Calculated properties

Formula  Space group  Case  Functional  Result  expt.
TeSO6  R-3  -  PBEsol  wavenumber of the lowest-lying optical phonon at the Brillouin zone centre (negative if imaginary) 242.3 1/cm; relative permittivity ε_r (electronic contribution, averaged over directions) 6.324; polarization-averaged long-wavelength refractive index 2.515  -
Hf3CaBa2O9  Cmmm  -  MACE-MPA-0 (machine-learned potential)  wavenumber of the lowest-lying optical phonon at the Brillouin zone centre (negative if imaginary) -130.1 1/cm  -
ordered Hf0.5Ti0.5VN2  P2/m  -  MACE-MPA-0 (machine-learned potential)  wavenumber of the lowest-lying optical phonon at the Brillouin zone centre (negative if imaginary) -78.03 1/cm  -
rock-salt YSe  Fm-3m  -1.2% biaxial strain in the (001) plane  r2SCAN  wavenumber of the lowest-lying optical phonon at the Brillouin zone centre (negative if imaginary) 201.1 1/cm  -
FeCrB8  C2/m  -  PET-OMat-S (machine-learned potential)  wavenumber of the lowest-lying optical phonon at the Brillouin zone centre (negative if imaginary) 233.3 1/cm  -
SnMgO3  R3m  +1% biaxial strain parallel to (0001)  rev-vdW-DF2  wavenumber of the lowest-lying optical phonon at the Brillouin zone centre (negative if imaginary) 39.88 1/cm  -
3C-SiC  F-43m  -1.2% uniaxial strain along [001]  PBEsol  wavenumber of the lowest-lying optical phonon at the Brillouin zone centre (negative if imaginary) 789.2 1/cm; relative permittivity ε_r (electronic contribution, averaged over directions) 7.058; polarization-averaged long-wavelength refractive index 2.657; n_e − n_o -0.011  unstrained SiC (3C, F-43m): electronic permittivity 6.52; unstrained SiC (moissanite, P63mc): size of the birefringence 0.043 (synthetic); unstrained SiC (zincblende, F-43m): refractive index 2.6
InHf3N4  Pm-3m  -  SevenNet-l3i5 (machine-learned potential)  wavenumber of the lowest-lying optical phonon at the Brillouin zone centre (negative if imaginary) 106.7 1/cm  -
β-PtO2  Pnnm  -1.2% biaxial strain in the (001) plane  PET-OMat-S (machine-learned potential)  wavenumber of the lowest-lying optical phonon at the Brillouin zone centre (negative if imaginary) 174.8 1/cm  -
AuLiF6  R-3  +1.6% biaxial strain in (0001), no Poisson relaxation  PBEsol  wavenumber of the lowest-lying optical phonon at the Brillouin zone centre (negative if imaginary) 95.78 1/cm  -
Al2GaInSc8N12  P-1  -  PBE  wavenumber of the lowest-lying optical phonon at the Brillouin zone centre (negative if imaginary) 117.1 1/cm  -
YIr2Si2  I4/mmm  at 6 GPa  LDA  wavenumber of the lowest-lying optical phonon at the Brillouin zone centre (negative if imaginary) 117.4 1/cm  -
Nb5HfCN5  P3m1  -  MACE-MPA-0 (machine-learned potential)  wavenumber of the lowest-lying optical phonon at the Brillouin zone centre (negative if imaginary) -39.70 1/cm  -
CoLiOSe  R3m  pressure: 1.5 GPa  PET-OMat-S (machine-learned potential)  wavenumber of the lowest-lying optical phonon at the Brillouin zone centre (negative if imaginary) 179.9 1/cm  -
TaScPb2O6  P4/mmm  in the Ba2ScTaO6 lattice  LDA  wavenumber of the lowest-lying optical phonon at the Brillouin zone centre (negative if imaginary) -150.6 1/cm; relative permittivity ε_r (electronic contribution, averaged over directions) 7.129  -
Sb2SeTe2  -  nanosheet  PET-MAD-S 1.6 (machine-learned potential)  wavenumber of the lowest-lying optical phonon at the Brillouin zone centre (negative if imaginary) 51.38 1/cm  -